Calculated properties

amorphous InGaZnO4 of low density (4.75 g/cm³), O atom (bonded to 1 In, 1 Ga and 1 Zn; 3.48 Å from the defect) at interstitial H (charge -1; as a hydroxyl; nearest metals Zn at 2.5 Å, Zn at 2.5 Å, Zn at 3.2 Å, Ga at 3.6 Å and In at 3.6 Å)
functional: r2SCAN
remark: such values missed their lab check; a learned potential made the glass; metals trap two of the electrons, and in HSE06 such forms are almost never as stable as charge +1
¹⁷O C_Q: 4.69 MHz
ηQ: 0.81